According to HSE06 ΔSCF on r2SCAN+rVV10 geometries, a surface Ga atom (bonded to 3 O, and to Cl of the adsorbate; 1.1 Å below the adsorbate-free surface's top heavy atom) beside reacted MoO2Cl2 (split into ClMoO2 (on O) and Cl (on Ga)) on amorphous InGaZnO4 with 6.9 OH per nm² (coverage 0.86 per nm²) (remark: its lab check passed, but had no case like this; one small patch, and a learned potential made the glass; the surface is metastable, as it has a lower form; its calibration, in a metal, may not carry over; other products may be lower) has a Ga 2p3/2 core ionization energy (relative to the vacuum level of the surface with no adsorbate, calibrated using one experimental peak) of 1122.68 eV.